* amorphous Zn44Si30W20In6 oxide: r2SCAN+rVV10 (remark: a learned potential made the glass) mass density 4.89 g/cm3
* amorphous Ta–Zr (53 at.% Ta and 47 at.% Zr): r2SCAN (remark: a learned potential made the glass; some cells are partly ordered; not converged) absolute Seebeck coefficient at 300 K 2.5 μV/K
* amorphous Si3N4, interstitial H, mean over sites: HSE06 (remark: this method failed its lab check in oxides; a learned potential made the glass; the carrier often lies away from the defect) charge-state transition level (+1/0) referenced to the VBM 2.73 eV, donor ionization energy (+1/0) 1.48 eV, acceptor ionization energy (0/-1) 1.97 eV, charge-state transition level (0/-1) under the CBM 2.24 eV
* amorphous silicon (2.332 g/cc): r2SCAN+rVV10 (remark: a learned potential made the glass; this method failed its lab check; its conductivities tend to be low) AF thermal conductivity at 600 K 0.980 W/(m K)